{"formula": "SiO2 layer on the (001) surface of silicon", "case": "added B atom (bonded to 3 Si at 2.03 to 2.09 Å; 1.1 Å into the Si from the interface) at a Si dangling bond (backed by three Si, a model of the Pb1 centre) with B in place of the Si (charge 0; 1.1 Å into the Si from the interface) in a stack", "xc": "HSE06", "remark": "one small model of the interface", "IAO atomic charge of boron in the electronic ground state [e]": -0.50}